{"formula": "amorphous InGaZnO4 of low density (5.53 g/cm³)", "case": "Ga atom (bonded to 4 O; 3.78 Å from the defect) at an O vacancy (charge +2; the missing O was bonded to 1 In, 1 Ga and 2 Zn; nearest metals Ga at 2.4 Å, In at 2.5 Å, Zn at 2.5 Å, Zn at 2.8 Å and Ga at 3.2 Å)", "xc": "LAK on r2SCAN geometries", "remark": "such values missed their lab check; a learned potential made the glass", "quadrupole coupling C_Q of ⁷¹Ga [MHz]": 25.0}